Computed values

Calculations on magnesium at a substitutional site (Mg(Ge)) in diamond-cubic Ge (Td-symmetric defect with net charge -2, using measured cell parameters) with GGA-PBEsol (remark: the cell may be too small) yield a mean distance from Mg to 4 Ge neighbours (for the defect's Mg, 64-site cell, one k-point) of 2.486 Å.